Computed values

When the reaction Al(CH3CH(CH2)CH3)2Cl* → Al(CH3CH(CH2)CH3)Cl* + CH3CH(CH2)CH3* on Al/Cu-terminated η2-CuAl(001) (axes b < c < a) is calculated with harmonic transition-state theory on optB88-vdW//rev-vdW-DF2 (remark: the same calculation in rev-vdW-DF2 missed its lab check on barriers; no saddle was found on the path), the log10 of the forward rate constant in s⁻¹ (200 °C) is 11.7, the log10 of the forward rate constant in s⁻¹ (300 °C) is 12.2, the log10 of the forward rate constant in s⁻¹ (400 °C) is 12.5, the log10 of the backward rate constant in s⁻¹ (300 °C, per site at unit coverages) is 10.4 and the log10 of the reaction probability per collision from the gas (300 °C) is 0.0.
We ran DFT (LDA) on Zn-Hf co-doped wurtzite GaN with 8.33% Zn and 8.33% Hf on the cation sites ((0001) film at +2% biaxial strain, one quasi-random Ga40Zn4Hf4N48 cell) (remark: not checked against measurements) and found that its lattice constant a is 3.257 Å and its lattice constant c is 5.087 Å.
When a Zr atom (bonded to 5 O at 2.08 to 2.18 Å, 1 F at 2.24 Å and 1 N at 2.73 Å; bonded to the added F; 2.7 Å into the amorphous ZrO2 from the electrode's outer plane) at F on O's site (1.9 Å into the amorphous ZrO2 from the electrode's outer plane) in a stack of sandwich of non-crystalline ZrO2 between TiN(001) slabs (oxygen content raised by 5.2 atoms per nm²) is calculated with LAK ΔSCF on r2SCAN geometries (remark: atoms' shifts narrowly missed their lab check; one small model of the interface; a final state screened by an electron from the metal, up to 1 eV under the poorly screened one; the shift's zero is unsure by a few tenths of an eV), the core-level Zr 3d binding-energy shift (relative to the mean line 3 to 5.5 Å from the metal in the amorphous ZrO2 without the defect) is 0.29 eV.
We ran optB88-vdW on rev-vdW-DF2 geometries on an ordered monolayer of the carboxylic acid C11H5F17O2 (R-COOH → RCOO* + H*, R = 1H,1H,2H,2H-perfluorodecyl, H* on a surface anion) on bare α-Al2O3(1-102) (2.74 molecules per nm², 2 per cell) (remark: not checked against measurements) and found that its reaction energy per molecule (from the uncoated surface and the gas, negative if favourable) is -4.28 eV.
When Nb at the coincidence interface of Rh(111) with Ta-terminated WC-type TaN(0001) (one solute atom per 1.00 nm², matched at 16:13 surface cells, rotated by 13.9°, TaN strained by 1.5% and 1.5%) is calculated with DFT (r2SCAN) (remark: not checked against measurements; an idealized interface, with no sites tried inside the TaN; the host has moments that may be an artifact; the conductor would break within itself first), the free-surface segregation energy from a substitutional site in bulk Rh (negative if bound) (solute on the TaN fracture surface) is 2.46 eV.
When a single B adatom on Al(110) is calculated with DFT-PBEsol (remark: the same calculation in r2SCAN+rVV10 missed its lab check on barriers), the hopping diffusion barrier in the easiest direction is 0.651 eV and the hopping diffusion barrier in the second easiest direction is 1.083 eV.
We ran r2SCAN+rVV10 on an adsorbed Mo monomer on Ag(111) stretched biaxially by 1.5% (remark: not checked against measurements) and found that its hopping diffusion barrier in the easiest direction is 0.037 eV.
When the removal of one surface atom as IrO2(g) on initially bare Ir(100), after adsorbing 27.2 O per nm² (1.18 nm² cell) is calculated with RPBE//r2SCAN+rVV10 (remark: not checked against measurements; a rebuilt layer, which a real surface needn't reach; an upper bound), the removal energy (at the easiest site found, with any ligands taken from the surface) is 2.96 eV.
When the reaction N2H4(g) + H* → N2H3* + H2(g) (exchange with a surface group; the molecule's H atom bonds to the surface group's H atom, and the rest of the molecule stays on the surface) at a surface Al atom on AlN(0001) under H coverage (H on three top atoms in four, 1.00 nm² cell) is calculated with RPBE//r2SCAN+rVV10 (remark: not checked against measurements), the activation barrier (from the adsorbed state) is 0.51 eV and the transition-state energy (relative to the separated reactants) is -1.87 eV.
When diffusion of the pair of substitutional S and a vacancy on Si sites along the coincidence interface of Si-terminated CoSi2(111) with β-Si3N4(0001) (matched at 4:1 surface cells, rotated by 0°, Si3N4 strained by -1.2% and -1.2%) is calculated with DFT (r2SCAN) (remark: this method missed its lab check; an idealized interface; depends on the coverage, as the cell is narrow), the segregation energy from the same defect in bulk CoSi2 (negative if bound) is -0.64 eV.
We ran DFT-PBEsol on Hf0.75Zr0.25O2:Mg (Pca2₁, 6.25% cation-site substitution, 3.12% of O sites vacant for charge balance) (stress-free, one quasi-random Hf23Zr7Mg2O62 cell, uniform polarization reversal with oxygen crossing the cation planes, through Pbcm) (remark: not checked against measurements) and found that its switching barrier is 158.3 meV per formula unit, its energy of the reversed state relative to the start, with the dopants left in place is 13.6 meV per formula unit and its spontaneous polarization (half the charge switched along c) is 68.8 μC/cm².
When the N adatom on Ru(0001) with 1.9 1,3-cyclohexadiene molecules per nm² preadsorbed (1.59 nm² cell, chd: 1,3-cyclohexadiene) is calculated with rev-vdW-DF2 (remark: this method missed its lab check on clean surfaces), the formation energy (against NH3(g) and H2(g)) is -0.29 eV.
We ran DFT (r2SCAN) on Be substituting for Zr in amorphous ZrB2 (mean over sites) (remark: not checked against measurements; a learned potential made the glass; sites were chosen for an easy hop of the host's atom) and found that its barrier to hop into a neighbouring Zr vacancy is 0.59 eV.
We ran harmonic transition-state theory on rev-vdW-DF2 on the surface reaction WO2(a) → WO(a) + O(a) on the Si termination of tetragonal WSi2(112) in the presence of 12.1 preadsorbed O atoms per nm² (1.24 nm² cell) (remark: this method missed its lab check on clean surfaces' barriers; the surface itself rearranges; the layer rearranges into a higher form than its reference, and a lower one may exist; may include a further rebuilding of the surface; no saddle, and the path may rise further) and found that its log10 of the backward rate constant in s⁻¹ (300 °C, per site at unit coverages) is 6.2.
We ran r2SCAN+rVV10 on zinc blende AlN with B on 8.33% of the cation sites and Gd on 8.33% of the cation sites (stress-free, one quasi-random Al40B4Gd4N48 cell) and found that its volume per cation site is 21.08 Å³.
We ran RPBE//rev-vdW-DF2 on the step Si3H8* + F* → SiH3SiH2SiH2* + HF* on Si-terminated NbSi2(10-12) at a pre-existing F coverage of 16.3 per nm² (1.53 nm² cell) (remark: the layer has a lower arrangement that the search missed; the surface itself rearranges; the layer rearranges into a lower form than its reference; may include a further rebuilding of the surface; it binds differently on the clean surface; the clean surface's value is doubtful) and found that its energy of the transition state less that on the clean surface, both relative to the gas is 1.52 eV.
When an O atom (bonded to 2 In, 1 Ga and 1 Zn; 2.71 Å from the defect) at an O vacancy holding one H (charge -1; as H on metal; the missing O was bonded to 2 In and 1 Ga; nearest metals In at 2.0 Å, Ga at 2.2 Å, In at 2.3 Å, In at 3.4 Å and Ga at 3.6 Å) in amorphous In-Ga-Zn oxide (In:Ga:Zn = 3:1:1) is calculated with DFT (r2SCAN) (remark: not checked against measurements; a learned potential made the glass; metals trap two of the electrons, and in HSE06 such forms are almost never as stable as charge +1; without the cell's charged background, about 0.2 eV higher per unit of positive charge; with the core hole its sign may differ), the initial-state O 1s binding-energy shift (relative to its element's mean in the defect-free film) is 0.49 eV and the initial-state O 1s binding-energy shift (relative to the same atom without the defect) is -0.02 eV.
When a single Ru adatom on Pt(111) under 3% of biaxial tension is calculated with transition-state theory on RPBE with PBEsol's prefactor (remark: not checked against measurements), the rate per path of hopping in the easiest direction (25 °C) is 150000 s⁻¹, the rate per path of hopping in the easiest direction (100 °C) is 4.8e+06 s⁻¹, the rate per path of hopping in the easiest direction (250 °C) is 2.5e+08 s⁻¹ and the rate per path of hopping in the easiest direction (400 °C) is 2.2e+09 s⁻¹.
We ran transition-state theory on HSE06-D3(BJ)//r2SCAN+rVV10 on the reaction O-H* + AlMe2(OiPr) → O-AlMe(OiPr)* + CH4 (first ligand exchange) on hydroxylated monoclinic HfO2(-111) with 2.3 terminal OH, 2.3 bridging OH and 2.3 H2O per nm² (1.31 nm² cell) (remark: r2SCAN+rVV10 missed its lab check on barriers; other bonds change too) and found that its log10 of the rate constant of crossing the barrier in s⁻¹ (from the adsorbed state, 100 °C) is 4.5, its log10 of the rate constant of crossing the barrier in s⁻¹ (from the adsorbed state, 200 °C) is 6.2, its log10 of the rate constant of crossing the barrier in s⁻¹ (from the adsorbed state, 300 °C) is 7.3 and its log10 of the rate constant of crossing the barrier in s⁻¹ (from the adsorbed state, 400 °C) is 8.1.
We ran r2SCAN+rVV10//rev-vdW-DF2 on the reaction TaHCp2(NH)* → TaHCp2* + NH* on N-terminated ε-TaN(10-11) (remark: the same calculation in rev-vdW-DF2 missed its lab check) and found that its activation barrier from the adsorbed reactant is 0.74 eV.
When the band of the antisymmetric C-H stretch of CH3 bonded to Si (6 modes per cell) at the reacting site before the step O-SiMe3* + HfCl4 → O-HfCl3* + SiMe3Cl (earlier: SiMe3(NMe2) binds at O-H and loses NMe2 as HNMe2) on SiO2(101) (α-cristobalite, 4.9 single silanols/nm²) (1.6 nm² cell) is calculated with r2SCAN+rVV10, the mean length of the stretching bonds is 1.095 Å and the Cartesian force constant between the bond's two atoms (along the bond) is 30.0 eV/Å².
We ran DFT (r2SCAN) on an O atom (bonded to 1 In and 2 Ga; 3.83 Å from the defect) at an O vacancy holding one H (charge +1; as H on metal; the missing O was bonded to 3 Ga; nearest metals Ga at 1.8 Å, Ga at 2.0 Å, Ga at 2.1 Å, Ga at 3.1 Å and Ga at 3.6 Å) in amorphous In-Ga-O with In:Ga = 1:5 (remark: not checked against measurements; a learned potential made the glass; without the cell's charged background, about 0.2 eV higher per unit of positive charge; with the core hole its sign may differ) and found that its initial-state O 1s binding-energy shift (relative to its element's mean in the defect-free film) is -0.44 eV and its initial-state O 1s binding-energy shift (relative to the same atom without the defect) is -0.01 eV.
When one Re atom on free-standing monolayer 1H-WSe2 with O in place of one Se of the upper face (at its deepest site) is calculated with r2SCAN+rVV10 (remark: a lower state that displaces an atom of the sheet isn't counted), the shortest Re-Se distance is 2.43 Å.
We ran ωB97M-V/C-PCM//B3LYP-D4 on the aqueous cleavage of the Si-H bond of Si-H on the dimer of a nine-atom cage cut from Si(100) and capped with H (a cluster model of silicon) by NH2O⁻ (3 further explicit waters, etchant at 1 mol/L, associative path) (remark: this method missed its lab check) and found that its Gibbs energy barrier at 25 °C (largest rise from the reactants or any minimum reached first) is 67.9 kJ/mol and its log10 of the Eyring rate per bond in s⁻¹ (25 °C, 1 mol/L of etchant) is 0.9.
When a Zn atom (bonded to 4 O; 2.88 Å from the defect) at interstitial H (charge +1; as a hydroxyl; nearest metals Ga at 2.4 Å, In at 2.6 Å, Zn at 2.9 Å, In at 3.1 Å and In at 3.2 Å) in amorphous In-Ga-Zn oxide (In:Ga:Zn = 5:1:6) is calculated with DFT (r2SCAN) (remark: such values missed their lab check; a learned potential made the glass), the quadrupole coupling C_Q of ⁶⁷Zn is -13.6 MHz and the field-gradient asymmetry η is 0.74.
We ran LAK on r2SCAN geometries on an O atom (neighbours Ga at 1.84 Å (which has 4 O), In at 2.03 Å (6 O), In at 2.08 Å (5 O); 2.5 Å from the defect) at interstitial H (charge -1; as H on metal; nearest metals In at 1.8 Å, In at 2.2 Å, In at 2.5 Å, Ga at 3.0 Å and Ga at 3.2 Å) in amorphous In-Ga oxide (In:Ga = 1:1) (remark: such values missed their lab check; a learned potential made the glass; usually not the lowest form at this charge) and found that its quadrupole coupling C_Q of ¹⁷O is 3.38 MHz and its field-gradient asymmetry η is 0.67.
When the aqueous cleavage of the Si-O bond of Si(OSiH3)(OH)2-OSiH3 (a cluster model of SiO2) by water (2 further explicit waters, in pure water, associative path) is calculated with LC-ωPBE-D3(BJ)/SMD//B3LYP-D4 (remark: this method missed its lab check; in ωB97M-V/SMD it lies below a neighboring minimum, so is no barrier from that side), the Gibbs energy of the second transition state relative to the separated reactants (H transfer, 25 °C) is 87.4 kJ/mol and the Gibbs energy of the third transition state relative to the separated reactants (Si-O breaks and 2 H transfers, 25 °C) is 89.6 kJ/mol.
We ran B2GP-PLYP-D3(BJ)//ωB97X-D3(BJ) on the gas-phase ion-pair formation e⁻ + W(NtBu)2(NMe2) → W(NtBu)2⁻ + NMe2⁺ (rearranged) + e⁻ (remark: not checked against measurements) and found that its thermochemical threshold energy at 0 K is 8.61 eV.
We ran HSE06 (partly with r2SCAN force constants) + T-matrix and Boltzmann transport on the Au interstitial (Au_i) in zincblende Ge0.5Si0.5 in #216 (ordered model, charge +1, no free-carrier scattering) (remark: the same calculation in r2SCAN missed its lab check on dopants that give free carriers; may not be converged in the phonon mesh; the real, disordered material conducts heat much less well; rough, as an atom is too loosely held to be harmonic) and found that its threshold defect concentration (lowering the lattice thermal conductivity at 300 K by 10%) is 7.1e+17 cm⁻³ and its threshold defect concentration (lowering the lattice thermal conductivity at 300 K by 50%) is 1.6e+19 cm⁻³.
We ran r2SCAN+rVV10 on the band of the bend of SiH bonded to three Mo (the lower in wavenumber of 2 such; one mode per cell) at the reacting site before the step Cl* + SiH3* → SiH3Cl (earlier: SiH3Cl dissociates at its bond to Cl) on pristine Mo(110) (1.1 nm² cell) (remark: not checked against measurements) and found that its infrared intensity (per cell, field normal to the surface) is 3.0 km/mol.
We ran harmonic transition-state theory on r2SCAN+rVV10//rev-vdW-DF2 on HCl* → Cl* + H* on Cl-precovered Rh(211) (5.6 Cl atoms/nm²) (1.07 nm² cell) (remark: the same calculation in rev-vdW-DF2 missed its lab check on clean surfaces' barriers; the slab's lower magnetic state isn't used) and found that its log10 of the forward rate constant in s⁻¹ (200 °C) is 12.5, its log10 of the forward rate constant in s⁻¹ (300 °C) is 12.6, its log10 of the forward rate constant in s⁻¹ (400 °C) is 12.6 and its log10 of the backward rate constant in s⁻¹ (300 °C, per site at unit coverages) is 6.7.
We ran r2SCAN+rVV10 on the reaction N2H4(g) → NH2* + NH2* (dissociative adsorption; NH2 goes to the In adatom and NH2 to the N rest atom) at an adatom and the nearest rest atom (bare In and bare N) on clean InN(000-1)-(2×2) surface with In adatoms (1.30 nm² cell) and found that its zero-point correction to the activation barrier (from the adsorbed state) is -0.13 eV, its zero-point correction to the transition-state energy (relative to the separated reactants) is -0.05 eV, its zero-point correction to the adsorption energy before reaction is 0.07 eV and its zero-point correction to the reaction energy (from the separated reactants to the product) is -0.02 eV.